At the r2SCAN meta-GGA level, W3MoO12 (I4mm, tetragonal) shows an average volume per atom of 14.0 Å³ per atom.